Computed values

polar orthorhombic (Pca21) Hf0.5Zr0.5O2 with Ti on 6.25% of the cation sites, (001) film at +2% biaxial strain, one quasi-random Hf15Zr15Ti2O64 cell, single domain, axis 1 the long one and 3 along the polarization as counted from fluorite by GGA-PBEsol (remark: not checked against measurements) -> elastic constant C11 211 GPa, elastic constant C22 347 GPa, elastic constant C33 339 GPa, elastic constant C23 105 GPa, elastic constant C13 61 GPa, elastic constant C12 60 GPa
wz-GaN with a cation-site B concentration of 4.17%, (0001) film, +3% biaxial strain, one Ga46B2N48 SQS, single-domain by r²SCAN (remark: not checked against measurements) -> elastic constant C11 312 GPa, elastic constant C12 88 GPa, elastic constant C13 85 GPa, elastic constant C33 351 GPa, elastic constant C44 103 GPa
Zn/Nb co-substituted wurtzite GaN with cation-site fractions of 4.17% Zn and 2.08% Nb, fully relaxed, single Ga45Zn2NbN48 SQS, single domain by LDA (remark: not checked against measurements) -> elastic constant C11 354 GPa, elastic constant C12 138 GPa, elastic constant C13 103 GPa, elastic constant C33 389 GPa, elastic constant C44 91 GPa
polar orthorhombic Hf0.5Zr0.5O2 (space group Pca2_1) with 3.12% of the cations replaced by La and 1.56% of the anions replaced by F, mechanically free, single Zr16Hf15LaO63F SQS, monodomain, long axis as 1, polarization as 3, sign of P taken from the fluorite reference by LDA (remark: not checked against measurements) -> elastic constant C11 398 GPa, elastic constant C22 397 GPa, elastic constant C33 376 GPa, elastic constant C23 138 GPa, elastic constant C13 129 GPa, elastic constant C12 166 GPa